Simulation summary

GGA-PBE predicts that the trigonal SbPbAsO<sub>6</sub>(11-20) surface in P312, no. 149 (film 7.8 angstroms in thickness) has a γ<sub>surf</sub> of 0.74 J/m².